According to r²SCAN, Nb3Tl2S6 in R32 has a calculated bandgap of 0.0 eV.
At the r²SCAN+rVV10 level, a CaSrSi(001) slab in Pnma (remark: about 0.4 eV more on a face of like energy) shows an electron affinity (semilocal DFT) of 1.90 eV and a semilocal ionisation potential IP = E_vac − E_V of 2.56 eV.